| Formula | Symmetry | System | Method | Remark | Result |
|---|---|---|---|---|---|
| neptunyl fluoride | R-3m | atomically thin sheet, number of layers: 2 | HSE12s | - | magnetic moment 0.2 μB/atom |
| Pd₄CuIn(110) surface | C2/m | 10.4 Å thick film | DFT-r2SCAN | - | mean distance to the nearest neighbour 2.663 Å; distance between the film's outermost nuclei 9.102 Å; shortest distance between two atoms 2.625 Å |
| NbCoTe2 | P3m1 | sheet, 2 layers | r²SCAN+D3(BJ) | - | cleavage energy 0.5 J/m2 |
| Cu₈Sb | I4/mmm | - | mBEEF | - | density of states within about 0.4 eV of the Fermi level 0.299 states/eV per atom |
| Au₄Cu | I4/mmm | Pd substitutional on Au (PdAu) (next to 8 Au and 4 Cu), on 1 of 20 sublattice sites | DFT-PBEsol | doubtful: the k-mesh, or the interpolation on it, may be too coarse | density of states within about 0.4 eV of the Fermi level 0.267 states/eV per atom |
| LaCoNiAs₂ | I-4m2 | - | DFT-PBEsol | without LO-TO splitting | highest zone-center phonon 252 cm-1 |
| Ti₅RuFe₄(110) surface | P4/mmm | 4.2 Å thick film | DFT-r2SCAN | - | surface energy 2.8 J/m2 |
| CuZn₁₅ | P-6m2 | neutral missing Zn atom (VZn) (site 3 of 5), 48-atom simulation cell | DFT-r2SCAN | - | density of states within about 0.4 eV of the Fermi level 0.179 states/eV per atom |
| Zr₂TiSnTe₈ | P2/m | I substitutional on Te (ITe) (next to 1 Sn, 1 Ti and 1 Zr), on 1 of 16 sublattice sites | DFT (LDA) | - | density of states within about 0.4 eV of the Fermi level 0.420 states/eV per atom |
| IrPt₂B₂ | C2/m | - | DFT-r2SCAN | - | density of states within about 0.2 eV of the Fermi level 0.293 states/eV per atom |
| ZrGaAl | Pnma | neutral Zr-on-Ga antisite, 24-atom cell, from the pure elements | DFT-PBEsol | - | formation energy 3.1 eV |
| Al₇P₄As₂Sb | R3m | neutral missing P atom (VP) (site 3 of 4), 56-atom simulation cell | DFT-PBEsol | doubtful | net spin moment of the cell 0.329 μB; largest spin moment on one atom 0.036 μB |